Calculated properties

crystal, case, functional, remark, charge-state transition level (1+/0) under the CBM [eV], charge-state transition level (1+/0) referenced to the VBM [eV]
one N atom replacing one O atom in a-InGaZnO4 cooled at a rate of 3 K ps⁻¹, "parent site O, CN = 3: Ga (1.82 Å), Zn (1.91 Å), In (2.07 Å)", r2SCAN meta-GGA, "a learned potential made the glass; not checked against measurements, and a related check on crystals missed; a single hole may be bound too weakly; one site in one model", 0.86, 0.58